Computed values

Within r2SCAN, Ba2Au4InSi3 (space group P-4m2) is found to have an EFG Vzz (Ba) of 4.42 ×10²¹ V/m², an electric field gradient asymmetry η at the barium nucleus of 0.42, a magnitude of the Ba quadrupole coupling constant of 25.2 MHz, a highest Ba NQR frequency of 13.0 MHz, an EFG Vzz (In) of -8.45 ×10²¹ V/m² and an electric field gradient asymmetry η at the indium nucleus of 0.00. Within r²SCAN+U, LiCuPu2O8 (space group Cmmm) is found to have an absolute local spin moment on Cu including SOC of 0.62 Bohr magnetons, an absolute local spin moment on Pu including SOC of 1.42 Bohr magnetons and an absolute local spin moment on O including SOC of 0.10 Bohr magnetons. Ag3Zn8Ga2 (space group R-3m) was studied in r2SCAN, where its number of electrons in occupied 4p states per Ga atom equals 2.8 and its Ga 4p-band center vs. EF (occupied states) equals -3.86 eV. Mn3AsO8 (space group P63mc) was studied in r²SCAN+U, where its minimum As–O interatomic distance equals 1.82 Å and its minimum Mn–O interatomic distance equals 1.88 Å. NbOIBrCl (space group C2) was studied in HSE06, where its theoretical electronic band gap equals 2.1 eV. Within r2SCAN, Ba2RhPtIn6 (space group Immm) is found to have a mean net atomic charge of Ba from Bader analysis of 1.12 e, a mean net atomic charge of Rh from Bader analysis of -0.98 e, a mean net atomic charge of Pt from Bader analysis of -1.35 e and a mean net atomic charge of In from Bader analysis of 0.01 e. Within r2SCAN, Sc3Zr3PdTe2 (space group P-62m) is found to have a ΔEf of -0.7 eV per atom. Within r2SCAN, SrNb5O13 (space group Pbcm) is found to have a number of electrons in occupied 4d states per Nb atom of 2.5, a Nb 4d-band center vs. EF (occupied states) of -6.81 eV, a number of electrons in occupied 2p states per O atom of 4.9 and an O 2p-band center vs. EF (occupied states) of -5.66 eV. Within r2SCAN, CsK4Hg3F12 (space group Im-3) is found to have a net magnetization of 0.1 μB per atom. Bi4Se3S3 (space group Pmc21) was studied in r²SCAN+rVV10, where its number of electrons in occupied 6s states per Bi atom equals 1.9, its VBM-referenced center of mass of the occupied Bi 6s partial DOS equals -10.05 eV, its number of electrons in occupied 6p states per Bi atom equals 2.3, its number of electrons in occupied 4p states per Se atom equals 4.5, its VBM-referenced center of mass of the occupied Se 4p partial DOS equals -1.99 eV and its number of electrons in occupied 3p states per S atom equals 4.7. Within HSE06, Ca6Sn2NF (space group Fm-3m) is found to have a theoretical electronic band gap of 0.6 eV. Within r2SCAN, CrPt8Ga2 (space group C2/m) is found to have a Drude plasma energy ħΩ_p of 2.62 eV, a root-mean-square Fermi velocity of 2.38 ×10⁵ m/s, a product of electrical resistivity ρ and carrier mean free path λ of 19.2 ×10⁻¹⁶ Ω m², a plasma frequency along the direction where it is lowest of 2.24 eV, an ωp,max of 2.86 eV and a resistivity scaling figure of merit ρλ for the best axis of 16.3 ×10⁻¹⁶ Ω m². Within r2SCAN, BaCu2Si (space group Cmcm) is found to have a CIELAB lightness of 72, a color coordinate a* of 1, a CIELAB b* (+ yellow, − blue) of 4 and a C* (CIELAB color) of 4. Pd2Zn6Al (space group C2/m) was studied in r2SCAN, where its small-sphere absorption in water over the 400–700 nm range equals 14 μm²/μm³ and its small-sphere absorption in water over the 700–1350 nm range equals 3.9 μm²/μm³. Within r²SCAN+U, MgCo5(P2O7)4 (space group P-1) is found to have an E_above_hull of 80 meV atom⁻¹ and a calculated density of 3.04 g/cm3. Within r²SCAN shifted to the HSE06 gap, Ca(BF4)F (space group C2/c) is found to have a zero-frequency electronic refractive index of 1.32, a high-frequency dielectric constant ε∞ of 1.76, a refractive index at 589 nm of 1.33, a long-wavelength Δn of 0.027, a birefringence at a wavelength of 589 nm of 0.028 and a reciprocal dispersive power of 120. Within r2SCAN, Ta3MnGa2C2 (space group P3m1) is found to have a Ta 5d contribution to N(EF) in states per eV per Ta atom of 0.54, a Mn 3d contribution to N(EF) in states per eV per Mn atom of 0.60, a Ga 4s contribution to N(EF) in states per eV per Ga atom of 0.009, a Ga 4p contribution to N(EF) in states per eV per Ga atom of 0.14 and a C 2p contribution to N(EF) in states per eV per C atom of 0.069. Within r2SCAN, Mg4Pt2AlGe (space group P-6m2) is found to have a bare intraband plasma frequency ħω_p of 4.72 eV, a smallest principal value of unscreened ħω_p of 1.21 eV, a lowest plasmon energy of 15.05 eV, a solar absorptance at zero transmittance of 46 %, a VLT (10 nm film) of 27 % and a width of the photon-energy range with hyperbolic dispersion of 0.31 eV. Within r2SCAN, TlHgScF6 (space group P312) is found to have a hole effective mass mh* in the (001) plane of 2.1 m_e and a c-axis hole mass mh,c of 1.9 m_e. Within r2SCAN, La2ZnRuO6 (space group P21/m) is found to have a mh* along a of 3.3 m_e and an effective hole mass parallel to b of 4.1 m_e. Ba2Ga3Al4Sn (space group P-4m2) was studied in r2SCAN, where its real part of the dielectric function at 633 nm equals 2.9 and its imaginary part of the dielectric function at 633 nm equals 30. ScHf2TiN4 (space group P2/m) was studied in r2SCAN, where its number of electrons in occupied 2p states per N atom equals 4.2 and its N 2p-band center vs. EF (occupied states) equals -5.32 eV. Within r²SCAN+U, Ba2FeUO6 (space group Fm-3m) is found to have an absolute local spin moment on Fe including SOC of 4.01 Bohr magnetons, an absolute local spin moment on U including SOC of 0.94 Bohr magnetons and a total spin magnetization with SOC of 5.94 μB per formula unit. Within r2SCAN, LaMg4Pd2 (space group Cmmm) is found to have a small-sphere absorption in water over the 400–700 nm range of 26 μm²/μm³ and a small-sphere absorption in water over the 700–1350 nm range of 3.4 μm²/μm³.